Q: What does r2SCAN give for Lu2W3O12 [C2/c]?
A: The m_h* along c is 3.5 m0, the hole effective mass along [010] is 4.9 m0 and the hole effective mass perpendicular to the bc plane is 10 m0.

Q: What does r²SCAN+rVV10 give for triclinic C₆H₁₈Cl₄CoN₂ [P1̄]?
A: The effective hole mass along a direction 4° from the a axis is 27 m0.

Task: estimate the r²SCAN+U+rVV10 result for rhombohedral sodium manganese bromide NaMnBr₃ [R3̄].
Answer: effective hole mass parallel to the ab plane 3.4 m0

Task: estimate the r²SCAN+rVV10 result for C9H6O4Zn [P21/c].
Answer: m*_h,a 0.82 m0 and hole effective mass along [010] 12 m0